Calculated properties

## orthorhombic V2Cr2SiB6 (No. 65)
linear response in LDA results
largest Stoner factor: 0.67